FeB-type zirconium monogermanide by r2SCAN -> bulk resistivity at room temperature 26.8 uOhm cm; vs experiment: resistivity 61.8 μΩ cm (298 K)
orthorhombic La₂Cd₄Zn₂GaSn (space group C222), at the lattice parameters of La₂Au₄Zn₂GaSn by r2SCAN (remark: without LO-TO splitting) -> highest Γ-point phonon frequency 224 cm-1